DFT results

triclinic copper(II) tantalate in #2 was studied in HSE06, where its largest spin moment on one atom equals 0.756 μB.